(110) Ge2HfSi2Ti surface in F222, No. 22, film thickness 8.6 Å by PBEsol => surface energy 2.15 J/m2
(001) B1 rubidium fluoride surface, film thickness 8.4 Å by SevenNet-l3i5 (machine-learned potential) => surface energy 0.17 J/m2
(100) CGe2Si2Sn surface in Imm2, No. 44, film thickness 7.2 Å by PBEsol => surface energy 0.84 J/m2
Si2N2O in Cmc21, (110) surface, 18.8 Å film by PBE (remark: doubtful: it includes the strain energy of another functional's geometry) => surface energy 1.80 J/m2